First-principles data

bismuth antimonide (BiSb) (space group Pnma) by HSE06 → calculated band gap Eg 0.00 eV
TiTaCo4Ge2 (space group P4/mmm) by r2SCAN → calculated band gap Eg 0.00 eV
NaCoMoCl6 (space group P312) by r2SCAN+U → calculated band gap Eg 2.86 eV
CsAu(CN)2 (space group R-3m) by HSE06 → calculated band gap Eg 4.98 eV
CaNiRh (space group Imma) by r2SCAN → calculated band gap Eg 0.00 eV
Ge2SiO6 (space group C2/m) by HSE06 → calculated band gap Eg 4.61 eV
KAgS (space group Cmcm) by HSE06 → calculated band gap Eg 3.06 eV
GaSbO4 (space group I41md) by HSE06 → calculated band gap Eg 2.91 eV